First-principles data

HSE06 hybrid DFT run on zinc-blende CdS [F-43m] finished: computed electronic band gap = 1.7 eV; vs expt.: band gap = 2.48 eV (cubic)